Calculated properties

| Crystal | Symmetry | Case | Theory | Result |
|---|---|---|---|---|
| La2CoPdC | P4/mmm | - | DFT (r2SCAN) | C33 296.9 GPa; C44 14.00 GPa; Hill-averaged Poisson ratio 0.340 |
| Cu2TaZn3 | P4/mmm, #123 | neutral Cu on the Ta site (Cu_Ta), supercell size: 24 atoms, reference: pure elements | DFT (r2SCAN) | ΔE_f 0.87 eV |
| Ag5IrSc6 | Cmmm, #65 | - | DFT (r2SCAN) | E_f -0.44 eV atom⁻¹ |
| HfPd2Ti3(110) surface | P4mm, #99 | thickness t = 4.4 Å | DFT-PBEsol | surface energy γ 2.02 J/m² |